Calculated properties

DFT-HSE06 gives HgReO₄ (mercury(I) perrhenate) (P2₁/c) a calculated energy gap of 3.60 eV.

DFT-HSE06 gives Sr8YMn15Sb16 (Cm) a calculated energy gap of 0.00 eV.